Compound; Case; Functional; Bader charge of the reacting Zr atom at the transition state [e]; Bader charge of the reacting O atom at the transition state [e]; Bader charge of the reacting Mo atom at the transition state [e]; Bader charge of the reacting H atom at the transition state [e]
m-ZrO2(-111) hydroxylated with 4.5 bridging OH nm⁻²; reaction MoCp2H2 → MoH(C5H5)2* + H* (MoCp2H2 = bis(cyclopentadienyl)dihydridomolybdenum), supercell area of 1.33 nm²; r2SCAN+rVV10; 2.62; -1.26; 1.47; -0.52